Simulation summary

YZrRe3Os(10-13) surface in P-6m2
functional: r²SCAN
surface energy: 2.63 J m⁻²